{"formula": "Lu3AlC3", "sg": "Pnma", "case": "neutral missing aluminum atom (VAl), Al-rich", "xc": "r2SCAN", "ΔEf [eV]": 4.0}
{"formula": "Cr2O2(TeO3)", "sg": "P-1", "case": "neutral missing tellurium atom (VTe), Te-rich", "xc": "r2SCAN", "ΔEf [eV]": 2.4}
{"formula": "Mg4W3TeO16", "sg": "C2", "case": "neutral missing oxygen atom (VO), O-rich", "xc": "HSE06", "ΔEf [eV]": 1.2}
{"formula": "MgBe2N2", "sg": "P-3m1", "case": "neutral N vacancy, N-rich", "xc": "r2SCAN", "ΔEf [eV]": 6.6}